Cd3Se2S (space group Cc) / r2SCAN+rVV10 / calculated band-gap energy 1.16 eV
Na2ZnGeO4 (space group Pc) / DFT (r2SCAN) / dh 3.9 pC/N / maximum shear-mode piezoelectric charge coefficient 26.0 pC/N / k²_max (thickness-shear mode) 22.8 %
CuIn3Se5 (space group P1) / hybrid DFT (HSE06) / min[E_CB2(k) − E_CB1(k)] for k near the CBM (HSE06, up to 5 eV) 2.51 eV
Nb2NiAs (space group P21/m) / r2SCAN, from the Fermi surface / mean plasma frequency 3.17 eV
Mg3TeO6 (space group R-3), temperature: 300, mass of: Te, mass: 27.0 / Boltzmann equation in r2SCAN, with Te's mass set to 27 / κl,avg (300 K, BTE, r2SCAN, mass of one element modified) 9.23 W/(m·K) / largest eigenvalue of κ_lat (r2SCAN, phonon BTE, T = 300 K, one element's mass altered) 9.23 W/(m·K) / lowest directional κL at 300 K (r2SCAN, phonon BTE, mass of one element altered) 9.23 W/(m·K) / κ_lat anisotropy ratio (max/min) at 300 K from the r2SCAN phonon BTE with mass substitution on a single element 1.00 / r2SCAN BTE isotope-pure κph at T = 300 K, averaged over directions, with one element assigned a different mass 9.32 W/(m·K) / mean relative phonon linewidth at 300 K (BTE, r2SCAN, one element's mass changed) 1.56 %
FeNb2O6 (space group Pbcn) / PBEsol+DMFT at 600 K with no U on the anions, paramagnetic, at long wavelengths / n(ω→0) from DMFT 2.489
TaBO4 (space group I41/amd), temperature: 300, mass of: Ta, mass: 91.2 / Boltzmann equation in r2SCAN, with Ta's mass set to 91.2 / κl,avg (300 K, BTE, r2SCAN, mass of one element modified) 47.43 W/(m·K) / largest eigenvalue of κ_lat (r2SCAN, phonon BTE, T = 300 K, one element's mass altered) 55.38 W/(m·K) / lowest directional κL at 300 K (r2SCAN, phonon BTE, mass of one element altered) 43.45 W/(m·K) / κ_lat anisotropy ratio (max/min) at 300 K from the r2SCAN phonon BTE with mass substitution on a single element 1.27 / r2SCAN BTE isotope-pure κph at T = 300 K, averaged over directions, with one element assigned a different mass 47.64 W/(m·K) / mean relative phonon linewidth at 300 K (BTE, r2SCAN, one element's mass changed) 0.59 %
Ca3Al2O6 (space group I4/mmm), (0 0 1) facet / DFT (r2SCAN) / valence band maximum below the vacuum level 4.42 eV
MgCd2Te3 (space group Imm2), temperature: 600, bands: hse06, carriers: electrons, doping: 19 / AMSET without the carriers' screening of phonons (r2SCAN's bands fitted to HSE06's, with spin-orbit coupling) / S (AMSET, ne = 10¹⁹ cm⁻³, T = 600 K) -157 μV/K / AMSET power factor at 600 K and optimal electron doping 4.1 μW/(cm K²) / AMSET-calculated best-axis power factor (PF) at 600 K, maximized over electron concentration 4.2 μW/(cm K²) / AMSET n-type PF_best/PF_worst at 600 K and the optimal doping for the best axis 1.1 / peak dimensionless figure of merit for electron carriers at 600 K with an assumed phonon thermal conductivity κph 0.21
Ca4Al2Si2O11 (space group C2) / DFT (r2SCAN) / volumetric mass density 3.62 g/cc / decomposition energy (negative if stable) 34 meV per atom / atomisation energy per atom 6.24 eV atom⁻¹
ZnAl2GeN4 (space group Pmn21), (2 1 0) facet / DFT (r2SCAN) / E_surf 2.14 J m-2
Cd2SnSiP4 (space group I-4) / hybrid DFT (HSE06) / a-axis lattice thermal conductivity at 300 K (BTE, HSE06) 13.56 W/(m·K) / lattice thermal conductivity along the b axis at 300 K from the Boltzmann transport equation with HSE06 13.56 W/(m·K) / c-axis lattice thermal conductivity at 300 K from the Boltzmann transport equation with HSE06 12.42 W/(m·K) / phonon mean free path at 50% cumulative lattice thermal conductivity at 300 K (BTE, HSE06) 432.0 nm / orientation-averaged phonon thermal conductivity at 300 K excluding phonon-isotope scattering (BTE with the HSE06 hybrid functional) 13.58 W/(m·K) / 4ph share of the total scattering rate of heat-carrying phonons at 300 K (HSE06 phonon BTE) 9.9 %
Sr3In2P4 (space group Pnnm) / hybrid DFT (HSE06) / calculated minimum vertical gap between the valence and conduction bands 1.33 eV
orthorhombic BeSiN2 (space group Pna21) / derived from AMSET without the carriers' screening of phonons (r2SCAN's bands fitted to HSE06's, with spin-orbit coupling), and from the phonons' Boltzmann equation (r2SCAN) / maximum p-type thermoelectric figure of merit at 600 K (κL scaled from 300 K) 0.0087
YCdTl (space group P-62m), no spin / DFT (r2SCAN) / volumetric mass density 8.90 g/cc / atomisation energy per atom 2.85 eV atom⁻¹ / DOS at the Fermi level 0.12 per eV per atom
AgInSnSe4 (space group I-4) / DD-r2SCANH with spin-orbit coupling / calculated band-gap energy 1.64 eV [measured: AgInSnSe4 (tetragonal): band gap = 0.94 eV]
YAl3Ge3 (space group R-3), (10-11) facet / DFT (r2SCAN) / work function 4.30 eV
tetragonal PbTiO3 (space group P4mm), (102) surface / DFT (r2SCAN) / E_surf 0.84 J m-2
half-Heusler YPdSb (space group F-43m) / r2SCAN+rVV10 / net spin moment 0.00 μB per atom
Sc4GeSe3 (space group I4/mmm) / DFT (r2SCAN) / ωp,mid/ωp,max (principal values) 1 / α_sol (flat surface) 57 % / T_vis (daylight, 10 nm thick film) 44 % / plasmonic quality factor −ε1/ε2 at 633 nm 0.00 / R at 633 nm 33 % / reflectance difference between polarizations at 633 nm 1 points
AgIn3Sb2Te2 (space group P-4m2) / HSEsol / net spin moment 0.00 μB per atom
D023-ZrGa3 (space group I4/mmm), (114) surface / r2SCAN+rVV10 / work function 4.24 eV
Mg2Pd4AlSn (space group R-3m) / DFT (r2SCAN) / net spin moment 0.00 μB per atom
ErMn2Si2 (space group I4/mmm) / r2SCAN, at 300 K with vibrations / mean atomic volume at T = 300 K (r²SCAN, lattice vibrations included) 15.66 Å3/atom
Ca4GeO6 (space group R-3c) / Boltzmann equation in r2SCAN / fraction of the phonon thermal conductivity carried by interband tunneling at 300 K (r2SCAN BTE) 12.37 % / ratio of κL in the most conductive direction to that in the least conductive at 300 K (Boltzmann transport, r²SCAN) 1.47 / lattice thermal conductivity along the least conductive direction at 300 K (BTE, r2SCAN) 4.65 W/(m·K) / average phonon broadening relative to mode frequency at 300 K from the BTE with the r2SCAN functional 2.03 % / directionally averaged lattice contribution to the thermal conductivity at 300 K (DFT, r2SCAN) 5.39 W/(m·K)
LuRh (space group Pm-3m) / DFT (r2SCAN) / net spin moment 0.00 μB per atom
Mg2(BO3)F (space group Pnma), (1 1 0) facet / DFT (r2SCAN) / E_surf 1.04 J m-2
La2B3C2 (space group Cmmm), (101) surface / DFT (r2SCAN) / work function 2.51 eV
Ti2SnO6 (space group P-31m) / harmonic phonons in HSE06 (as a correction to r2SCAN's) / HSE06 highest zone-center phonon frequency without the non-analytical correction 758 cm^-1 / wavenumber of the largest imaginary mode at the HSE06 level (written as negative, 0 if absent) -29 cm^-1 / lowest HSE06 optical phonon frequency at Γ (negative if imaginary) -29 cm^-1 / minimum phonon frequency over cell-doubling q-points from HSE06 (negative values denote imaginary frequencies) 48 cm^-1 / maximum phonon frequency (HSE06) 790 cm^-1
CdAsP (space group Pna21), temperature: 300, mass of: Cd, mass: 48.0 / Boltzmann equation in the hybrid HSE06, with Cd's mass set to 48 / ⟨κl⟩ (300 K, BTE, HSE06, one element assigned a different mass) 9.22 W/(m·K) / maximum directional κ_lat at T = 300 K from the phonon BTE with HSE06 force constants and an artificial mass for one element 10.58 W/(m·K) / lowest directional κL at 300 K from the HSE06 phonon Boltzmann transport equation with one element's mass modified 8.21 W/(m·K) / phonon thermal conductivity anisotropy (highest/lowest direction) at 300 K from the Boltzmann equation in HSE06, with mass substitution on one element 1.29 / HSE06-BTE mean phonon thermal conductivity κph at 300 K with no isotope disorder and the mass of one element substituted 9.28 W/(m·K) / mean relative phonon linewidth at 300 K (BTE, HSE06, one element's mass changed) 1.16 %
ScMg2Sn (space group I4/mmm) / r2SCAN+rVV10 / bulk modulus B 57 GPa
Zn2AsI (space group I-42d) / hybrid DFT (HSE06) / calculated minimum vertical gap between the valence and conduction bands 2.14 eV / volumetric mass density 4.94 g/cc / decomposition energy (negative if stable) -3 meV per atom